TiNi₂Cu (Pmmn, no. 59) was studied in RPBE, where its RPBE ΔE_ads(*O) equals -0.90 eV.